First-principles data

[PBE0-D3(BJ)//ωB97X-D3(BJ)] gas-phase dissociation AlCl2(NMe2) → AlCl2 + NMe2 (remark: not checked against measurements): bond dissociation energy at 0 K = 3.77 eV
[LAK on r2SCAN geometries] amorphous In-Ga oxide (In:Ga = 1:5), O atom (bonded to 3 Ga; 3.14 Å from the defect) at an O vacancy holding one H (charge -1; as H on metal; the missing O was bonded to 3 Ga; nearest metals Ga at 2.1 Å, Ga at 2.2 Å, Ga at 2.3 Å, Ga at 3.1 Å and Ga at 3.7 Å) (remark: such values missed their lab check; a learned potential made the glass; metals trap two of the electrons, and in HSE06 such forms are almost never as stable as charge +1; includes a lasting rearrangement of the glass): nuclear quadrupole coupling constant C_Q of ¹⁷O = 4.27 MHz
[B2GP-PLYP-D3(BJ)//ωB97X-D3(BJ)] gaseous GeH3(OtBu), name: (tert-butoxy)germane (remark: not checked against measurements): vertical IE = 9.75 eV, AIE = 9.12 eV
[ωB97M-V/SMD//B3LYP-D4] first transition state in the aqueous cleavage of the Si-O bond of Si(NH2)2(OH)-OSiH3 (a cluster model of silicon oxynitride) by OH⁻, 3 further explicit waters, etchant at 1 mol/L, associative path; at this point: Si-O forms and H transfer: Wiberg bond order between the central Si and the leaving O = 0.58, charge of the central Si in Knizia's intrinsic atomic orbital scheme = 1.78 e, intrinsic atomic orbital (IAO) charge of the departing oxygen = -1.04 e, Wiberg bond order of the Si–O bond being formed = 0.30
[r2SCAN + T-matrix and Boltzmann transport] 4H-SiC (P63mc), Zr on C's site, 4H polytype, quasi-cubic (k) C site, charge +2, Zr relaxed off the site, no free-carrier scattering, 1e20 defects/cm³ (remark: this method missed its lab check on dopants that give free carriers; the defect's scattering is probably a little low): mean phonon relaxation rate due to defect scattering at 2 THz = 3.0 ns⁻¹, mean phonon relaxation rate due to defect scattering at 3 THz = 160 ns⁻¹, mean phonon relaxation rate due to defect scattering at 4 THz = 55 ns⁻¹, mean phonon relaxation rate due to defect scattering at 6 THz = 200 ns⁻¹, mean phonon relaxation rate due to defect scattering at 8 THz = 220 ns⁻¹, mean phonon relaxation rate due to defect scattering at 12 THz = 240 ns⁻¹
[r2SCAN+rVV10] (111) surface of gold carrying 3.4 Cl per nm² on the terrace, etch step *AuCl + *Cl → AuCl2(g) (the Au is an adatom, and takes Cl from the terrace), 1.16 nm² cell (remark: the saddle may be that of another motion): ΔZPE of the barrier = 0.00 eV
[CCSD(T)//ωB97X-D3(BJ)] cleavage of the AsO2–Br bond in gas-phase AsO2Br (remark: not checked against measurements): bond dissociation energy at 0 K = 2.11 eV
[binary-encounter-Bethe (BEB) theory on Hartree-Fock orbitals with an ωB97M-V threshold] gaseous Al(NCO), name: (isocyanato)aluminium (remark: not checked against measurements): ionization rate constant K_iz for Maxwellian electrons at T_e = 2 eV = 3.3e-16 m³/s, ionization rate constant K_iz for Maxwellian electrons at T_e = 3 eV = 2.2e-15 m³/s, ionization rate constant K_iz for Maxwellian electrons at T_e = 5 eV = 1.2e-14 m³/s, ionization rate constant K_iz for Maxwellian electrons at T_e = 10 eV = 5.6e-14 m³/s
[r2SCAN] amorphous In2O3, In atom (bonded to 5 O; to 6 O without the defect; 3.51 Å from the defect) at an O vacancy holding one H (charge +1; as H on metal; the missing O was bonded to 4 In; nearest metals In at 1.8 Å, In at 2.6 Å, In at 2.6 Å, In at 3.6 Å and In at 3.6 Å) (remark: not checked against measurements; a learned potential made the glass; includes a lasting rearrangement of the glass; without the cell's charged background, about 0.2 eV higher per unit of positive charge; with the core hole its sign may differ): In 1s XPS binding energy shift (initial-state approximation) referenced to the mean of all In sites in the defect-free film = -0.08 eV, initial-state In 1s core-level binding energy shift relative to the same atom in the defect-free structure = -0.23 eV
[LAK on r2SCAN geometries] Ti-substituted ZnO (P63mc, Zn-site dopant fraction 2.08%, dopant density 8.8×10²⁰ cm⁻³), periodic array of neutral dopants, at the undoped r2SCAN lattice, no spin-orbit coupling (remark: the same calculation in HSE06 missed its lab check): calculated carrier-induced bandgap shift at matched electron density (undoped host, uniform neutralising background) = -0.015 eV, increase in the optical gap ΔE_g,opt (undoped host, equal electron density in jellium) = 1.605 eV, optical effective mass m*_opt of the dopant-free host with as many extra electrons and a uniform neutralizing background = 0.519 m0, unscreened plasma energy E_p of the undoped host with an equal conduction-electron density on a uniform positive background = 2.16 eV
[a collision-limit estimate on CCSD(T)//PBE0-D3(BJ)] gas-phase reaction Ti(OH)(OMe)3 → Ti(OH)(OMe)2 + OMe (remark: not checked against measurements): log10 of an upper bound on the high-pressure rate constant in s⁻¹ at 200 °C = -24.7, log10 of an upper bound on the high-pressure rate constant in s⁻¹ at 300 °C = -17.0, log10 of an upper bound on the high-pressure rate constant in s⁻¹ at 400 °C = -11.5
[PBE0-D3(BJ)//ωB97X-D3(BJ)] gaseous SiH3(Me-amd), name: (N,N'-dimethylacetamidinato)silane (remark: not checked against measurements; the ion is at best metastable; a dipole-bound anion wouldn't show in this basis): adiabatic electron affinity = -0.59 eV
[TASK] an O vacancy with added Se near the interface of amorphous SiO2 on amorphous InGaZnO4 (model 2), 0.5 Å into the amorphous InGaZnO4 from interface 1 (remark: one site in one model; shallow levels aren't counted; includes a wider rearrangement of the stack): stable charge state at the a-InGaZnO4 VBM = 2 e, stable charge state with the Fermi level at the conduction band minimum of a-InGaZnO4 = 0.00 e
[r2SCAN+rVV10] a-SiO2 slab with 4.1 surface OH per nm², reaction [CH2O3S]H* + RuO4 → [CH2O3S]ORuO2(OH)* at a full inhibitor layer of methanesulfonic acid (bound by MeSO3H + OH* → CH3SO3* + H2O; 3.4 per nm²), 1.45 nm² cell (remark: not checked against measurements; an unconfirmed saddle; one patch of a glass that a learned potential made; the slab has a lower form): E_TS relative to the separated reactants = 0.89 eV, energy barrier with respect to the adsorbed state = 1.45 eV
[r2SCAN] S-doped Σ5 (310)[001] symmetric tilt grain boundary in bcc Mo, interstitial, 3.19 solute atoms per nm² (remark: the solute changed the boundary's structure): shortest S–Mo interatomic distance = 2.39 Å, Bader partial charge on the S solute = -1.35 e, extra boundary-normal displacement of the grains compared with the clean boundary (positive = expansion) = 0.30 Å
[r2SCAN molecular dynamics] Br/Si(100)-(2×1) (two Br per dimer, one on each atom), one impact of a neutral 35 eV Ar atom, incident along the normal, aimed at a point 0.1 Å from the highest Si atom, on a line that passes 0.77 Å from Br 2.1 Å above the top and 0.10 Å from Si at the top, slab at 0 K, depths below the host's highest atom, negative above it (remark: one trajectory, not a mean): slab kinetic energy at 163.7 fs = 9.15 eV, slab kinetic energy at 499.7 fs = 6.78 eV